{"formula": "amine-functionalized monoclinic HfO₂(001) bearing 3.8 bridging NH₂ and 3.8 bridging OH groups per square nanometer", "case": "C atom (in C5H7O2; bonded to O and 2 C; one of 2 alike) of reacted acetylacetone (enol) (split into C5H7O2 (on Hf) and H (on N)), θ = 0.95 nm⁻²", "xc": "PBEsol ΔSCF on r2SCAN+rVV10 geometries", "remark": "not checked against measurements; the surface is metastable, as it has a lower form; other products may be lower; less sure, as electrons probably drifted into a level that the hole pulls down", "core-level C 1s binding-energy shift relative to C bonded to O and 2 C in gaseous Hacac, C-O 1.25 Å, C-C 1.43 to 1.50 Å [eV]": -1.10}